{"formula": "VAg3Te4", "sg": "P-43m", "xc": "PET-OMat-S (machine-learned potential)", "G_Hill [GPa]": 12.81, "aggregate Young's modulus Y (VRH) [GPa]": 31.08, "second-order elastic constant C11 [GPa]": 30.46, "second-order elastic constant C12 [GPa]": 11.83, "second-order elastic constant C44 [GPa]": 15.86, "VRH Poisson's ratio": 0.213}
{"formula": "Mn2SrF6", "sg": "P-31m", "xc": "DFT (PBEsol)", "G_Hill [GPa]": 21.89, "aggregate Young's modulus Y (VRH) [GPa]": 59.12, "second-order elastic constant C11 [GPa]": 100.5, "second-order elastic constant C12 [GPa]": 60.09, "second-order elastic constant C13 [GPa]": 54.57, "second-order elastic constant C33 [GPa]": 69.80}
{"formula": "Li2TlPO4", "sg": "I-42m", "xc": "SevenNet-l3i5+D3(BJ) (machine-learned potential)", "G_Hill [GPa]": 9.99, "aggregate Young's modulus Y (VRH) [GPa]": 28.43, "second-order elastic constant C11 [GPa]": 92.42, "second-order elastic constant C12 [GPa]": 68.74, "second-order elastic constant C13 [GPa]": 36.71, "second-order elastic constant C33 [GPa]": 89.52}
{"formula": "Na6Fr2Te3Se", "sg": "Fmm2", "xc": "PET-MAD-S 1.6 (machine-learned potential)", "G_Hill [GPa]": 7.44, "aggregate Young's modulus Y (VRH) [GPa]": 19.24, "VRH Poisson's ratio": 0.293, "longitudinal wave speed c_L in a polycrystal [km s⁻¹]": 2.583, "shear sound speed (polycrystalline) [km s⁻¹]": 1.397, "Debye characteristic temperature from elastic data [K]": 138.1}
{"formula": "InTi4O2S", "sg": "P-6m2", "xc": "SevenNet-l3i5 (machine-learned potential)", "G_Hill [GPa]": 49.29, "aggregate Young's modulus Y (VRH) [GPa]": 134.4, "second-order elastic constant C11 [GPa]": 202.2, "second-order elastic constant C12 [GPa]": 120.4, "second-order elastic constant C13 [GPa]": 146.4, "second-order elastic constant C33 [GPa]": 293.9}
{"formula": "Sn2ZnLa", "sg": "P4/nmm", "xc": "SevenNet-0 (machine-learned potential)", "G_Hill [GPa]": 9.69, "aggregate Young's modulus Y (VRH) [GPa]": 27.27, "second-order elastic constant C11 [GPa]": 72.20, "second-order elastic constant C12 [GPa]": 49.48, "second-order elastic constant C13 [GPa]": 41.48, "second-order elastic constant C33 [GPa]": 49.78}
{"formula": "Sc2Ge2Se7", "sg": "C2/m", "xc": "MACE-MPA-0 (machine-learned potential)", "G_Hill [GPa]": 13.07, "aggregate Young's modulus Y (VRH) [GPa]": 35.32, "VRH Poisson's ratio": 0.350, "longitudinal wave speed c_L in a polycrystal [km s⁻¹]": 3.684, "shear sound speed (polycrystalline) [km s⁻¹]": 1.767, "Debye characteristic temperature from elastic data [K]": 193.9}
{"formula": "VMgO3", "sg": "Cmcm", "xc": "DFT (PBEsol)", "G_Hill [GPa]": 34.61, "aggregate Young's modulus Y (VRH) [GPa]": 94.41, "maximum local spin moment [Bohr magnetons]": 0.754, "VRH Poisson's ratio": 0.364, "longitudinal wave speed c_L in a polycrystal [km s⁻¹]": 7.400, "shear sound speed (polycrystalline) [km s⁻¹]": 3.423}
{"formula": "alpha-quartz silicon dioxide", "xc": "PET-OMAD-S (machine-learned potential)", "G_Hill [GPa]": 40.87, "aggregate Young's modulus Y (VRH) [GPa]": 87.56, "second-order elastic constant C11 [GPa]": 79.69, "second-order elastic constant C12 [GPa]": 6.73, "second-order elastic constant C13 [GPa]": 10.69, "second-order elastic constant C33 [GPa]": 91.73, "experimental value": "shear modulus 45.6 GPa (quartz, isotropic polycrystalline average), Young's modulus 76 GPa (quartz, single crystal, whisker, tensile along whisker axis), C11 86.05 GPa (α-quartz, single crystal, 298 K), C12 6.7 GPa (α (trigonal), single crystal, 298 K), C13 11.9 GPa (α quartz, single crystal), C33 107.2 GPa (alpha quartz, single crystal)"}
{"formula": "Ga3Fe2Mn", "sg": "Cmmm", "xc": "PET-OMat-S (machine-learned potential)", "G_Hill [GPa]": 63.08, "aggregate Young's modulus Y (VRH) [GPa]": 155.9, "VRH Poisson's ratio": 0.236, "longitudinal wave speed c_L in a polycrystal [km s⁻¹]": 5.135, "shear sound speed (polycrystalline) [km s⁻¹]": 3.019, "Debye characteristic temperature from elastic data [K]": 403.7}
{"formula": "V3Zr", "sg": "Fm-3m", "xc": "PET-MAD-S 1.6 (machine-learned potential)", "G_Hill [GPa]": 11.44, "aggregate Young's modulus Y (VRH) [GPa]": 33.25, "second-order elastic constant C11 [GPa]": 143.3, "second-order elastic constant C12 [GPa]": 106.7, "second-order elastic constant C44 [GPa]": 8.28, "VRH Poisson's ratio": 0.453}
{"formula": "Ni4ZrMg", "sg": "F-43m", "xc": "EAM (force field)", "G_Hill [GPa]": 57.67, "aggregate Young's modulus Y (VRH) [GPa]": 152.6, "second-order elastic constant C11 [GPa]": 201.8, "second-order elastic constant C12 [GPa]": 115.2, "second-order elastic constant C44 [GPa]": 69.82, "VRH Poisson's ratio": 0.323}
{"formula": "Sr4SbAs", "sg": "Cmcm", "xc": "GAM", "G_Hill [GPa]": 18.45, "aggregate Young's modulus Y (VRH) [GPa]": 44.29, "ω_max(Γ) of the simulation cell [cm^-1]": 156.7, "alloy formation enthalpy from the I4/mmm parent compounds Sr2Sb and Sr2As [meV/atom]": 11.85, "VRH Poisson's ratio": 0.200, "longitudinal wave speed c_L in a polycrystal [km s⁻¹]": 3.498}
{"formula": "AlRb2F6", "sg": "P-3m1", "xc": "SevenNet-l3i5 (machine-learned potential)", "G_Hill [GPa]": 10.27, "aggregate Young's modulus Y (VRH) [GPa]": 26.95, "second-order elastic constant C11 [GPa]": 43.62, "second-order elastic constant C12 [GPa]": 17.58, "second-order elastic constant C13 [GPa]": 14.58, "second-order elastic constant C33 [GPa]": 36.07}
{"formula": "Y2PtGa3", "sg": "Cm", "xc": "PET-OMAD-S (machine-learned potential)", "G_Hill [GPa]": 42.10, "aggregate Young's modulus Y (VRH) [GPa]": 109.5, "VRH Poisson's ratio": 0.300, "longitudinal wave speed c_L in a polycrystal [km s⁻¹]": 4.209, "shear sound speed (polycrystalline) [km s⁻¹]": 2.249, "Debye characteristic temperature from elastic data [K]": 278.6}
{"formula": "Co4As4SeS3", "sg": "R3", "xc": "PET-OMat-S (machine-learned potential)", "G_Hill [GPa]": 91.98, "aggregate Young's modulus Y (VRH) [GPa]": 223.5, "second-order elastic constant C11 [GPa]": 251.7, "second-order elastic constant C12 [GPa]": 69.42, "second-order elastic constant C13 [GPa]": 76.83, "second-order elastic constant C33 [GPa]": 227.8}